Simulation summary

r2SCAN, from the Fermi surface run on Ca3Hg4Te (R-3m) finished: average plasma frequency ωp = 3.19 eV
r2SCAN+rVV10, from the Fermi surface run on Y₇Ru₂Rh₄Cl₂ (I4/mmm) finished: average plasma frequency ωp = 3.31 eV